DFT results

NaSrGe2O6 [Fm-3m]; r2SCAN+rVV10; crystallographic density Dx 5.50 g/cm3; energy relative to the most stable decomposition products 158 meV per atom; E_coh 4.83 eV atom⁻¹; electronic DOS g(EF) 0.30 per eV per atom
Ag₂C₃Ti₅ [R3̄m]; DFT (PBEsol); net spin moment 0.00 μ_B/atom
AsSSbTe₂ [P3m1]; r2SCAN+rVV10; formation energy from the elements -0.10 eV atom⁻¹
Sr2Ti5O12 [Amm2]; r2SCAN meta-GGA; crystallographic density Dx 4.55 g/cm3; energy relative to the most stable decomposition products 31 meV per atom; E_coh 6.58 eV atom⁻¹
Al₅LaMg₇ [Imm2], (031) slab; r2SCAN meta-GGA; surface energy σ 0.84 J m⁻²
Cu2Ta4O11 [C2/c], compare: mixture; PBEsol against the same mixture relaxed again; PBEsol energy relative to the mixture of competing phases 28 meV per atom
CsInSe2 [C2/c], temperature: 300; r2SCAN+rVV10; max. principal κL (300 K, BTE, r2SCAN) 0.48 W/m-K; isotopically pure average lattice thermal conductivity at 300 K (r2SCAN, BTE) 0.41 W/m-K; four-phonon (4ph) share of scattering among the phonons responsible for heat transport at 300 K from the Peierls–Boltzmann equation in r2SCAN 21.4 %; cutoff MFP giving half of the total lattice thermal conductivity at 300 K by the BTE with the r2SCAN meta-GGA 18.7 nm; κ_lat along the a axis at 300 K from the phonon Boltzmann equation in r2SCAN 0.48 W/m-K; lattice thermal conductivity along the b axis at 300 K (BTE, r2SCAN) 0.47 W/m-K
Hf9Ti2Sn5O32 [P2]; r2SCAN with the gap of HSE06, with independent particles; maximum principal long-wavelength index of refraction 2.06; Wemple–DiDomenico oscillator energy 9.8 eV
BeMgO₂ [I4̄2d]; r2SCAN meta-GGA; crystallographic density Dx 3.00 g/cm3; energy relative to the most stable decomposition products 150 meV per atom; E_coh 5.62 eV atom⁻¹
lanthanum heptatantalate (LaTa₇O₁₉) [Pm]; HSE06 hybrid DFT; net spin moment 0.00 μ_B/atom
TaNbMoSi6 [P3112]; r2SCAN meta-GGA; crystallographic density Dx 7.05 g/cm3; energy relative to the most stable decomposition products 31 meV per atom; E_coh 5.78 eV atom⁻¹; electronic DOS g(EF) 0.32 per eV per atom
Ru₃Sc₂Zr [Cmmm]; r2SCAN, with independent particles; thin-film extinction coefficient (k) at λ = 365 nm 2.55; Re(ñ) of the film at 365 nm 3.79
cesium magnesium fluoride (CsMgF₃) [Pm3̄m]; r2SCAN, harmonic; lowest zone-center optical phonon frequency from r2SCAN (imaginary modes shown as negative) 158 cm^-1; largest vibrational wavenumber at the Brillouin-zone centre (r2SCAN, LO shift omitted) 303 cm^-1; lowest phonon frequency at cell-doubling wave vectors from r2SCAN (negative values denote imaginary modes) 87 cm^-1; most negative vibrational frequency with the r2SCAN meta-GGA (0 if all frequencies are real) 0 cm^-1; r²SCAN maximum phonon frequency ω_max 436 cm^-1; average phonon frequency ⟨ω⟩ calculated with r2SCAN 226 cm^-1
Sc3SiB5 [P-62m]; r2SCAN+rVV10; crystallographic density Dx 3.64 g/cm3; E_coh 6.27 eV atom⁻¹; electronic DOS g(EF) 0.264 per eV per atom
B₈Cr₃Mn [Pm]; r2SCAN meta-GGA; computed bandgap energy 0.00 eV
Cs3KHf2O6 [P-1]; r2SCAN meta-GGA; formation energy from the elements -2.70 eV atom⁻¹